Computed values

bcc Mo Σ19 (116)[1-10] symmetric tilt grain boundary containing Ge, solute swapped for a Mo atom 1.9 Å from the plane of the boundary, one per 0.61 nm² of boundary area; r2SCAN meta-GGA (remark: this method missed its lab check); energy change on moving the solute from a substitutional site in bulk Mo to the segregation site: -0.56 eV